DFT results

clean TiN(100), reaction 2 C8H17S* → C16H34S* + S* at a full inhibitor layer of 1-octanethiol (bound by OctSH → C8H17S* + ½ H2; 5.6 per nm²), 1.78 nm² surface unit cell
functional: RPBE//r2SCAN+rVV10
remark: r2SCAN+rVV10 missed its lab check on layers' densities and losses; other bonds change too; the products may lie far above their lowest places
reaction energy (to the adsorbed products): 0.35 eV

clean tungsten (110) surface, reaction HfCl4 → HfCl3* + Cl* at a full inhibitor layer of 1-octanethiol (bound by OctSH → C8H17S* + ½ H2; 6.1 per nm²), less one molecule per cell,, 1.48 nm² surface unit cell
functional: r2SCAN+rVV10
remark: the inhibitors move aside, over an unknown barrier
Bader charge of the reacting W atom at the transition state: 0.31 e
Bader charge of the reacting Hf atom at the transition state: 2.03 e
Bader charge of the reacting Cl atom at the transition state: -0.63 e

clean ruthenium (0001) surface, (2,4-dimethylpentadienyl)(ethylcyclopentadienyl)ruthenium adsorbed on a full inhibitor layer of ethanol (bound by EtOH → C2H5O* + ½ H2; 5.7 per nm²), less one molecule per cell,, 10 Pa gas pressure, 1.57 nm² cell
functional: transition-state theory on optB88-vdW//r2SCAN+rVV10
remark: not checked against measurements; with estimated vibrations
log10 of the equilibrium fractional coverage by the intact molecule, ignoring reactions (250 °C): -8.3

clean copper (111) surface, reaction Ta(NtBu)(NMe2)3 → Ta(NtBu)(NMe2)2* + NMe2* (Ta(NtBu)(NMe2)3 = (tert-butylimido)tris(dimethylamido)tantalum), 1.48 nm² surface unit cell
functional: optB88-vdW//r2SCAN+rVV10
remark: not checked against measurements
reaction energy (from the separated reactants to the adsorbed products, with the surface annealed): -1.50 eV

amorphous Si3N4 with 4.3 NH2 and 4.3 NH per nm², carrying the product of Ru(PhEt)(Et-chd) → Ru(PhEt)* + Et-chd, reaction Ru(PhEt)* + H2 → Ru(PhEt)(H2) (which leaves the surface, with the co-reactant's H-H bond parted), 1.16 nm² surface unit cell
functional: optB88-vdW//r2SCAN+rVV10
remark: not checked against measurements; its edge-sharing tetrahedra may be unusually reactive; one patch of a glass that a learned potential made; the precursor's own reaction is doubtful; the reference surface relaxed to a lower form; the slab has a lower form; the surface rearranged as it relaxed
reaction energy (from the separated reactants to the adsorbed products): -0.34 eV

hydroxylated monoclinic HfO2(-111), with 2.3 terminal OH and 2.3 bridging OH per nm², reaction MoF6 → MoF5* + F*, 1.31 nm² cell
functional: r2SCAN+rVV10
remark: not checked against measurements; other bonds change too
reaction energy (from the separated reactants to the adsorbed products): -2.33 eV

a-Al2O3 at 7.2 OH nm⁻² with surface-bound O-Co(CO)2* from the CpCo(CO)2 + O-H* ligand-exchange step with cyclopentadiene elimination, reaction Co(CO)2* + H2 → CoH(CO)2* + H* (with that H on an atom that held the fragment), 1.11 nm² surface unit cell
functional: r2SCAN+rVV10
remark: not checked against measurements; one patch of a glass that a learned potential made; the slab has a lower form
activation barrier (from the adsorbed state): 0.88 eV
transition-state energy (relative to the separated reactants): 0.77 eV
reaction energy (from the separated reactants to the adsorbed products): 0.30 eV

alpha-cristobalite SiO2(101) with 4.9 surface Si-H sites/nm², reaction Si-H* + HfCp(NMe2)3 → Si-NMe2* + HfH(C5H5)(NMe2)2 (HfCp(NMe2)3 = (cyclopentadienyl)tris(dimethylamido)hafnium), 10 Pa gas pressure, 1.63 nm² cell
functional: transition-state theory on rev-vdW-DF2//r2SCAN+rVV10
remark: this method missed its lab check on sticking probabilities
log10 of the net rate per site in s⁻¹, ignoring competing reactions (150 °C): -8.9
log10 of the net rate per site in s⁻¹, ignoring competing reactions (250 °C): -8.1
log10 of the net rate per site in s⁻¹, ignoring competing reactions (350 °C): -7.5
log10 of the net rate per site in s⁻¹, ignoring competing reactions (450 °C): -7.0